{"compound": "UAuSb2", "space_group": "#129", "method": "PBEsol+SOC", "N(E) within ~0.4 eV of E_F [states/eV per atom]": 1.489, "maximum spin magnetic moment on a single atom [μ_B]": 1.645, "largest magnitude of the atomic orbital moment μ_L [μ_B]": 2.290}